Calculated properties

HSE06 hybrid DFT gives H_i in ordoñezite (ZnSb2O6) a transition level above valence band (+1/0) of 2.74 eV and a transition level below conduction band (+1/0) of 0.03 eV. DD-RSH-CAM predicts that K on Ba's site in Na2Ba2UO2S4 [P-1] (remark: further charges may be stable) has a transition level above valence band (0/-1) of 0.92 eV and a transition level below conduction band (0/-1) of 2.74 eV. r2SCAN+U gives the (010) surface of Ti2VO4 [Fdd2] (ending in 2 O over Ti2V) a tensile surface stress averaged over directions of 0.9 N/m. r2SCAN with HSE06 band edges gives Si on Sb's site in K3Cd2SbO6 [C2/m] (in the growth that favours it most) (remark: further charges may be stable) a formation energy with Fermi level at valence band top (charge 0) of 3.61 eV and a formation energy with Fermi level at valence band top (charge -1) of 5.28 eV. r2SCAN meta-GGA gives a (010)-oriented surface of AuEu2Ge3 [Fmmm] (top layer half a plane of Eu, then AuGe3) a surface energy of 1.10 J/m². r2SCAN with HSE06 band edges gives interstitial Cu in CaF2 [Fm-3m] a unpaired electrons (charge +3) of 2, a unpaired electrons (charge +2) of 1, a unpaired electrons (charge +1) of 0.00, a unpaired electrons (charge 0) of 1 and a unpaired electrons (charge -1) of 0.00. r2SCAN+rVV10 with HSE06 band edges predicts that Pr_Sm in Bi4Au3Sm3 [I-43d] (growth conditions most conducive to defect formation) has a formation energy with Fermi level in mid gap of 0.00 eV. r2SCAN+rVV10 predicts that a (012)-oriented surface of C20H28N8Na2NiO6 [P-1] (top layer N (out of NH), then H (out of 3 H), C (out of C2O), H (out of CNH), CN (out of C2NH2), H (out of CH), C (out of CH), CH2 (out of C2NH2), OH, CN (out of CNH), CO (out of C2O), 2 H (out of 3 H), Na, H (out of NH) and C) has a filled surface states above valence top of 0.18 eV and a tensile surface stress averaged over directions of 0.1 N/m. r2SCAN+rVV10 gives the (010) surface of Rb2S3 [Cmc21] (ending in S over 2 S) an outer atoms move out from slab middle (S) of -0.02 Å. DD-RSH-CAM gives V_O in CdMgO2 [R-3m] (remark: further charges may be stable) a transition level above valence band (+2/+1) of 2.76 eV, a transition level below conduction band (+2/+1) of 1.27 eV, a transition level above valence band (+1/0) of 3.02 eV and a transition level below conduction band (+1/0) of 1.01 eV. r2SCAN meta-GGA predicts that a dilute Sr solute in NiPt3Si4 [P21/m] (remark: it replaces Si; with a chemical potential of -0.37 eV for the replaced atom) has a heat of solution from its element of 0.97 eV. r2SCAN meta-GGA gives P_Si–La_Hf in hafnon (HfSiO4) (remark: La_Hf–P_Si(-4) has rearranged away from the named sites; some electrons of La_Hf–P_Si(-4) may be the host's own; La_Hf–P_Si(-4) may not be converged; some electrons of P_Si(-3) may be the host's own) a binding energy (positive if they attract) (La_Hf(-1) + P_Si(-3) → La_Hf–P_Si(-4)) of -0.43 eV.